{"formula": "orthorhombic Fr2TeS2", "sg": "Cmc2_1, no. 36", "case": "(1 1 0) slab, 6.4 Å film", "xc": "DFT-r2SCAN", "VBM depth below vacuum [eV]": 3.43}
{"formula": "trigonal Y2Pd6P3", "sg": "P31m, no. 157", "case": "Hf_{Y} center, 1 in 6", "xc": "DFT-r2SCAN", "DOS near E_F (about ±0.4 eV) [states/eV per atom]": 0.429}